Simulation summary

monoclinic ZrO2(-111) hydroxylated to 4.5 bridged OH groups/nm², surface Zr atom (bonded to 6 O, and to O of the adsorbate; 1.5 Å below the adsorbate-free surface's top heavy atom; one of 2 alike) beside intact adsorbed RuO4, at a coverage of 0.75/nm²; HSE06 ΔSCF on r²SCAN+rVV10 geometries (remark: its lab check passed, but had no case like this; its calibration, in a metal, may not carry over; a bond of the surface opens; less sure for a transition metal in a compound); Zr 3d5/2 BE (vs. E_vac of the adsorbate-free surface, one-point calibration to experiment) 186.10 eV
bare MgO(100), Zr atom (bonded to 4 Cl, and to O of the surface) of intact adsorbed ZrCl4, coverage 0.71 per nm²; PBEsol ΔSCF on r²SCAN+rVV10 geometries (remark: its lab check passed, but had no case like this; its calibration, in a metal, may not carry over; a bond of the surface opens; less sure, as electrons probably drifted into a level that the hole pulls down; less sure for a transition metal in a compound); Zr 3d5/2 BE (vs. E_vac of the adsorbate-free surface, one-point calibration to experiment) 186.50 eV
Si(100)-(2×1), with one H on each dimer atom, Zr atom (in C6H18N3Zr; bonded to 3 N, and to Si of the surface) of the adsorbed product of the step Si-H* + Zr(NMe2)4 → Si-Zr(NMe2)3* + HNMe2, coverage 0.85 per nm²; r²SCAN ΔSCF on r²SCAN+rVV10 geometries (remark: its lab check passed, but had no case like this; its calibration, in a metal, may not carry over; the product may have lower forms; less sure for a transition metal in a compound); Zr 3d5/2 BE (vs. E_vac of the adsorbate-free surface, one-point calibration to experiment) 185.10 eV
bare Ir(111), Zr atom (bonded to 4 N, and to 2 Ir of the surface) of intact adsorbed Zr(NMe2)4, coverage 0.98 per nm²; r²SCAN ΔSCF on r²SCAN+rVV10 geometries (remark: its lab check passed, but had no case like this; its calibration, in a metal, may not carry over; less sure for a transition metal in a compound); BE(Zr 3d5/2) relative to the Fermi edge with single-line experimental calibration 180.05 eV
dried amorphous SiO2, with strained, exposed Si and 1.4 free OH per nm², Zr atom (in Cl3Zr; bonded to 3 Cl, and to O of the surface) of reacted ZrCl4 (split into Cl3Zr (on O) and Cl (on Si)), coverage 0.69 per nm²; PBEsol ΔSCF on r²SCAN+rVV10 geometries (remark: its lab check passed, but had no case like this; one small patch, and a learned potential made the glass; the surface is metastable, as it has a lower form; its calibration, in a metal, may not carry over; other products may be lower; less sure for a transition metal in a compound); Zr 3d5/2 BE (vs. E_vac of the adsorbate-free surface, one-point calibration to experiment) 188.10 eV